DFT results

| formula | symmetry | system | method | remark | gallium-69 contact hyperfine constant [MHz] | b(⁶⁹Ga) (axial hf term, A∥ = a + 2b) [MHz] |
|---|---|---|---|---|---|---|
| beta-Ga₂O₃ | - | Ge_Ga-Zn_Ga pair, charge +1, spin 1/2, on the Ga site with 4 O at a mean 1.84 Å and the Ga site with 4 O at a mean 1.84 Å, about C1 symmetry, nucleus: Ga with 4 O at 1.83 to 1.87 Å, 3.27 Å from the atom with the most spin | PBEsol on HSE06 geometries | the isotropic part lacks core polarization | -28.8 | 0.81 |
| wurtzite GaN | - | Be_Ga defect, charge 0, spin 1/2, about C3v symmetry, nucleus: Ga with 4 N at 1.95 Å, 2.98 Å from the atom with the most spin | HSE06 | the isotropic part lacks core polarization | -5.34 | 0.33 |
| zinc-blende GaP | F-43m | Os on Ga's site, charge 0, spin 1/2, about C3v symmetry, nucleus: Ga with 4 P at 2.36 Å, 7.78 Å from the atom with the most spin, mean of 3 alike | HSE06 | the isotropic part lacks core polarization | 20.4 | 0.95 |